Calculated properties

Compound & Case & Method & Remark & Segregation energy from the seventh atomic layer to the third atomic layer (negative if favourable) [eV] & Segregation energy from the seventh atomic layer to the fifth atomic layer (negative if favourable) [eV] \\
\hline
clean InP(001)-2×4 with mixed dimers & neutral C atom on P's site, 2.77 nm² cell & rev-vdW-DF2//r2SCAN+rVV10 & r2SCAN+rVV10 missed its lab check; a carrier lies partly on the slab's underside & -0.01 & -0.07 \\